[r²SCAN] ordered Zr0.75Ti0.25TaGe (#38): ΔEf = -0.66 eV per atom
[LDA] Pt5S4Se3Te3 (P1): density of states within about 0.4 eV of the Fermi energy = 0.273 states/eV per atom
[GGA-PBEsol] V2CuGa (#11): average volume per atom = 13.0 Å^3/atom
[LDA] AcBr2I (#63) (remark: doubtful: it includes the strain energy of another functional's geometry): ΔEf = -2.26 eV per atom
[HSE] Ra2YMoO6 (#225), (110) slab, film 8.9 angstroms in thickness: computed energy band gap = 0.00 eV
[r²SCAN] ZnHfN2 (#156), (11-20) slab, film 6.5 angstroms in thickness: surface formation energy = 1.64 J/m2
[GGA-PBEsol] EuNiSi2 (#63), hafnium substitutional on europium (Hf_{Eu}), substitution level 1/8 (remark: not the ground state): lattice parameter a = 4.031 Å, lattice parameter b = 16.22 Å, c = 3.975 Å, ⟨d⟩ from the doped site to its 15 NNs = 3.038 Å, relative change in mean atomic volume = -2.185 %
[sX-LDA] TiMo2Al8 (#8): density of states within about 0.4 eV of the Fermi energy = 0.360 states/eV per atom
[rMS-RPBEl] Ba2Sr3Pd (#71), (100) slab, film 11.0 angstroms in thickness (remark: doubtful: it includes the strain energy of another functional's geometry): surface formation energy = 0.41 J/m2
[HSE] Sc3HfCu2 (#99): magnetic moment per atom = 0.21 μ_B/atom
[GGA-PBEsol] Fr2CdTe2 (#72), copper substitutional on cadmium (Cu_{Cd}), substitution level 1/6: substitution energy = 1.58 eV
[MACE-MPA-0 (machine-learned potential)] RbKAuSb (#11), neutral rubidium-site vacancy (V_{Rb}), 32-atom supercell, elemental reference states: ΔEf = 0.84 eV
[r²SCAN+D3(BJ)-ATM] CdHg2S2Se (#5), bromine substitutional on selenium (Br_{Se}), substitution level 1/4: substitution energy = 0.52 eV
[LDA] Ti3Nb2Ru5 (#123), (110) slab, film 4.3 angstroms in thickness: vacuum work function = 4.22 eV
[OFR2] A15 Nb3Sn, antimony substitutional on tin (Sb_{Sn}), substitution level 1/8 (remark: doubtful: it includes the strain energy of another functional's geometry): substitution energy = -0.48 eV
[r²SCAN] HfFeIr2Co2Ga2 (#115): magnetic moment per atom = 0.73 μ_B/atom
[r²SCAN] Ag2SbF8 (#12), (001) slab, film 8.8 angstroms in thickness: mean nearest-neighbour distance = 1.970 Å, distance between the top and bottom atomic planes of the slab = 7.109 Å, smallest interatomic separation = 1.892 Å
[r²SCAN+D3(BJ)] Se2S (#4), arsenic substitutional on selenium (As_{Se}) (site 2 of 2), substitution level 1/24: substitution energy = 0.57 eV
[SCAN+rVV10] SnGe3 (R-3m), neutral Sn-on-Ge antisite (site 3 of 3), 32-atom cell, Ge-rich (remark: doubtful: it includes the strain energy of another functional's geometry): ΔEf = 0.08 eV
[LDA] VNICl3, sulfur substitutional on chlorine (S_{Cl}) (site 3 of 3) in a sheet, with 8.33% sulfur (remark: doubtful): ionisation energy = 6.37 eV
[r²SCAN] CaAg2Ga (#166), (10-10) slab, film 7.8 angstroms in thickness: density of states within about 0.2 eV of the Fermi energy = 0.544 states/eV per atom
[MS-B86bl] V6GeSb (#200): density of states within about 0.4 eV of the Fermi energy = 1.085 states/eV per atom
[HSE] Li2HgHF6 (#12), (100) slab, film 8.4 angstroms in thickness (remark: doubtful: it includes the strain energy of another functional's geometry): surface formation energy = 0.14 J/m2
[HSE] KBr3 (R-3m), (11-20) surface, 10.6 Å film: computed direct gap Eg,dir = 3.156 eV
[GGA-PBEsol] BaAuZn2Ga (#107), europium substitutional on barium (Eu_{Ba}), substitution level 1/5: substitution energy = -0.16 eV
[r²SCAN+D3(BJ)] Hf3N4 (R-3m), (11-20) surface, 6.8 Å film: CBM depth below vacuum = 2.25 eV
[r²SCAN] Cs2BaI4 (C2/m), (001) surface, 9.3 Å film: mean nearest-neighbour distance = 3.528 Å, distance between the top and bottom atomic planes of the slab = 6.572 Å, smallest interatomic separation = 3.403 Å
[PBEsol+SOC] ordered TiP0.5Sb0.5 (#194), germanium substitutional on antimony (Ge_{Sb}), substitution level 1/8: density of states within about 0.4 eV of the Fermi energy = 0.522 states/eV per atom
[HSE12s] YCu2Zn3 (#191), cadmium substitutional on copper (Cd_{Cu}), substitution level 1/12: density of states within about 0.4 eV of the Fermi energy = 0.392 states/eV per atom
[WC] RuPt2 (#139), (001) slab, film 17.5 angstroms in thickness: density of states within about 0.2 eV of the Fermi energy = 1.349 states/eV per atom
[r²SCAN] Ga6PAs5 (#157), neutral gallium-site vacancy (V_{Ga}) (site 3 of 3), 36-atom supercell, elemental reference states (remark: doubtful): ΔEf = 3.55 eV
[LDA] ZrAu2 (#139), (110) slab, film 5.0 angstroms in thickness: density of states within about 0.2 eV of the Fermi energy = 0.649 states/eV per atom